{"compound": "Sc₂PTe₂", "space_group": "R3̄m", "method": "rVV10", "formation energy from the elements [eV/atom]": -1.1}
{"compound": "YPd₇Si₂", "space_group": "I4/mmm", "method": "r²SCAN+D3(BJ)", "remark": "doubtful: it includes the strain energy of another functional's geometry", "formation energy from the elements [eV/atom]": -0.8}